Calculated properties

1. RuAl (Pm$\bar{3}$m), Be diffusion by exchange with a vacancy, on Ru's site, paired with a vacancy of Ru: PBEsol on r²SCAN geometries (remark: not checked against measurements) solute-vacancy binding energy (positive if they attract) 0.28 eV
2. IrSi (Pnma), Ta migration by the vacancy mechanism, on Ir's site, paired with a vacancy of Ir, axes b < a < c: optB86b-vdW on r²SCAN geometries (remark: not checked against measurements) solute-vacancy binding energy (positive if they attract) 0.17 eV